Calculated properties

According to HSE06, PbZn<sub>2</sub>SiSbP<sub>3</sub> (space group No. 1) has a calculated band gap of 0.5 eV.
At the PBEsol+D3(BJ) level, Al<sub>3</sub>AgAs<sub>2</sub>Te<sub>2</sub> (space group No. 115) ((100) biaxial strain, ε = -0.8%) shows a volume per atom of 25 Å3/atom.
At the PBEsol level, BaGeO (space group R-3m) (on the lattice of BaGeF) shows an electronic density of states near the Fermi level (within about 0.2 eV) of 0.309 states/eV per atom.
According to r²SCAN, AuYBa<sub>2</sub>O<sub>6</sub> (space group No. 225) (remark: doubtful) has a conduction-band effective mass of 0.50 m₀.